Simulation summary

| Formula | Space group | Method | Result |
|---|---|---|---|
| HfS | No. 225 | r²SCAN | calculated VBM–CBM gap 0.00 eV |
| CdGa4As4Se (11-20) | No. 160 | r²SCAN | ionization potential (IP) 5.30 eV |
| PbSi3Te4 | No. 160 | HSE06 | calculated minimum direct band gap 0.78 eV |
| FeCo8 (2 1 1) | No. 139 | r²SCAN | work function 4.55 eV |